[DFT (r2SCAN)] Ca₂CoRh₃ in #166: density of states within about 0.2 eV of the Fermi level = 0.857 states/eV per atom, spin polarisation near the Fermi level = -48.12 %, largest spin moment on one atom = 2.012 μB